Calculated properties

PET-MAD, harmonic (on a structure that the potential relaxed and DFT didn't) predicts that TcSb (P6₃/mmc) (element: Sb) has a lowest Γ-point optical phonon frequency from a machine-learned potential (negative if imaginary) of 91 1/cm, a highest Γ-point phonon frequency without LO-TO splitting (machine-learning potential) of 209 1/cm, a lowest phonon frequency at cell-doubling wavevectors from a machine-learning potential (negative if imaginary) of -31 1/cm, a wavenumber of the largest imaginary mode from a machine-learned force field (written as negative, 0 if absent) of -31 1/cm and a maximum phonon frequency (machine-learning potential) of 231 1/cm.

r2SCAN+rVV10 gives TlAu(SeO₄)₂ (C2/m) a volume per atom of 14.9 Å³ per atom.